Computed values

Ti2Mo4Si5 (space group C2/c), neutral Mo vacancy (8-fold site), 44-atom cell, from the pure elements; r2SCAN+SOC; E_form: 0.82 eV
PdSnS4 (space group C2/m), S_i^0, 36-atom supercell, elemental reference states; optB88-vdW (remark: doubtful: it includes the strain energy of another functional's geometry); E_form: 1.86 eV
Rh2NiAl4 (space group R-3m), neutral Ni interstitial, 28-atom cell, from the pure elements; r2SCAN+rVV10; E_form: -1.13 eV
YAlN2 (space group P-4m2), Y_Al^0, 32-atom supercell, elemental reference states; PBEsol; E_form: -0.75 eV
Rh2AgZn3 (space group P4/mmm), Ag_Zn^0 (next to 4 Ag, 4 Rh and 6 Zn), 24-atom supercell, elemental reference states; MACE-MPA-0 (machine-learned potential); E_form: 1.16 eV
CoNi2Ga6 (space group P-3m1), Va_Ni^0, 36-atom supercell, elemental reference states; HSE06 (remark: doubtful: it includes the strain energy of another functional's geometry); E_form: 1.06 eV
HfTi2In (space group P4/mmm), Hf_In^0, 32-atom supercell, elemental reference states; HSE06 (remark: doubtful: it includes the strain energy of another functional's geometry); E_form: 1.00 eV
ordered ZnS0.5Se0.5 (space group Pm), Va_S^0 (site 4 of 4), 32-atom supercell, elemental reference states; PBEsol; E_form: 3.72 eV
USn3 (space group P4/mmm), Va_Sn^0 (site 2 of 2), 32-atom host supercell, U-rich regime; PET-OMat-S (machine-learned potential); E_form: 0.53 eV
Cu2MoTe4 (space group I-4), Mo_Cu^0, 35-atom supercell, elemental reference states; r2SCAN+rVV10; E_form: 1.14 eV
Pd3AuTe8 (space group C2/m), Au_Pd^0 (site 2 of 2), 36-atom supercell, elemental reference states; PBEsol (remark: doubtful: the cell, or its vacuum, may be too small for this result); E_form: 0.84 eV
Hf3Ge (space group P1), neutral Hf vacancy (next to 4 Ge), 32-atom cell, Hf-rich; r2SCAN-L (remark: doubtful: it includes the strain energy of another functional's geometry); E_form: 2.81 eV
CrCuAl (space group P4/nmm), neutral Cu-on-Al antisite, 24-atom cell, from the pure elements; r2SCAN (remark: doubtful: the cells may be in different spin or electronic states, so their differences needn't come from the stated change); E_form: -0.22 eV
Sc4RhPt2Pd (space group R-3m), Pt_Pd^0, 32-atom supercell, elemental reference states; PBEsol; E_form: -0.50 eV
RbAgSiF6 (space group P312), O_i^0, 27-atom supercell, elemental reference states; HSE06 (remark: doubtful: it includes the strain energy of another functional's geometry); E_form: 2.32 eV
Cd3ZnS2Se2 (space group Cmm2), neutral Zn-on-Cd antisite (site 1 of 2), 32-atom cell, from the pure elements; r2SCAN+D4 (remark: doubtful: it includes the strain energy of another functional's geometry); E_form: -0.16 eV
LiGaI4 (lithium tetraiodogallate) (space group I-4), Va_Li^0, 48-atom supercell, elemental reference states; r2SCAN; E_form: 3.72 eV
HfRh6Si4 (space group P-6m2), neutral Si vacancy (9-fold site), 33-atom cell, from the pure elements; optB86b-vdW (remark: doubtful: it includes the strain energy of another functional's geometry); E_form: 3.72 eV
ordered AlP0.5As0.5 (space group Pca2_1), Al_As^0, 32-atom supercell, elemental reference states; HSE06; E_form: 2.61 eV
LiTlCl4 (space group C2/m), neutral Cl vacancy (next to 2 Li and 1 Tl), 36-atom cell, from the pure elements; r2SCAN+D4 (remark: doubtful: it includes the strain energy of another functional's geometry); E_form: 1.79 eV
Nb3Mo5CN7 (space group Pm), Nb_Mo^0 (site 2 of 5), 32-atom supercell, elemental reference states; r2SCAN; E_form: -1.36 eV
LaPtSb (space group P6_3mc), La_i^0, 24-atom supercell, elemental reference states; LDA (remark: doubtful: it includes the strain energy of another functional's geometry); E_form: 1.85 eV
TiTaAlN (space group P-6m2), Ti_Ta^0, 32-atom supercell, elemental reference states; HSE06 (remark: doubtful: it includes the strain energy of another functional's geometry); E_form: -1.21 eV
ordered Hg0.8Zn0.2Se0.2Te0.8 (space group I-4), Te_i^0, 30-atom supercell, elemental reference states; LDA (remark: doubtful: it includes the strain energy of another functional's geometry); E_form: 1.44 eV